DFT results

Calculations on GaNaFr2Cl3F3 (space group Fmm2) with r2SCAN meta-GGA (remark: doubtful: the cell and its end members may not have kept one structure) yield an energy of mixing from Fr2NaGaF6 and Fr2NaGaCl6 in the Fm-3m structure of 55.16 meV/atom.
Calculations on Fr2NaGaClF5 (space group I4mm) with r2SCANh (remark: doubtful: it includes the strain energy of another functional's geometry) yield an energy of mixing from Fr2NaGaF6 and Fr2NaGaCl6 in the Fm-3m structure of 51.80 meV/atom.